DFT results

- Ti2SiGeO8 (Pmma): SevenNet-0 (machine-learned potential) lowest zone-center optical phonon frequency (negative if imaginary) 79.31 cm-1